At the transition-state theory on rev-vdW-DF2//r²SCAN+rVV10 level, the etch step (*O)3SiF + HCl(g) → (*O)2SiClF + *OH (HCl breaking the Si-O back bond) on α-quartz SiO2(10-10) with a vicinal silanol density of 7.6 nm⁻² (1.31 nm² cell) (remark: r2SCAN+rVV10 missed its lab check on barriers) shows a log10 of the rate of passage through the TS in s⁻¹ per free site from the gas-phase reactant at 1 Torr and 25 °C of -25.4, a log10 of the rate of passage through the TS in s⁻¹ per free site from the gas-phase reactant at 1 Torr and 250 °C of -13.7, a log10 of the rate of passage through the TS in s⁻¹ per free site from the gas-phase reactant at 1 Torr and 600 °C of -7.4, a log base 10 of the per-second reaction rate constant of the adsorbed species at 25 °C of -23.1, a log base 10 of the per-second reaction rate constant of the adsorbed species at 250 °C of -8.1 and a log base 10 of the per-second reaction rate constant of the adsorbed species at 600 °C of -0.2.

At the transition-state theory on HSE06-D3(BJ)//r²SCAN+rVV10 with a ωB97M-V cluster correction level, the etch step (*Ge)Si(OH)3 + HCl(g) → *GeH + SiCl(OH)3(g) (HCl breaking the last Si-Ge back bond) on Ge(111), with one H on each top Ge atom (1.25 nm² cell) (remark: r2SCAN+rVV10 missed its lab check on barriers) shows a log10 of the rate of passage through the TS in s⁻¹ per free site from the gas-phase reactant at 1 Torr and 25 °C of -16.7, a log10 of the rate of passage through the TS in s⁻¹ per free site from the gas-phase reactant at 1 Torr and 250 °C of -8.9, a log10 of the rate of passage through the TS in s⁻¹ per free site from the gas-phase reactant at 1 Torr and 600 °C of -4.7, a log base 10 of the per-second reaction rate constant of the adsorbed species at 25 °C of -11.6, a log base 10 of the per-second reaction rate constant of the adsorbed species at 250 °C of -1.6 and a log base 10 of the per-second reaction rate constant of the adsorbed species at 600 °C of 3.7.